Computed values

When hexagonal Ta2RuN (P-6m2, hexagonal) is calculated with PET-OMat-S (machine-learned potential) (remark: without LO-TO splitting), the highest phonon wavenumber at q = 0 (without LO–TO splitting) is 503 cm-1.
We ran r2SCAN meta-GGA on orthorhombic TiB (Pnma, orthorhombic) (remark: without LO-TO splitting) and found that its highest phonon wavenumber at q = 0 (without LO–TO splitting) is 776 cm-1.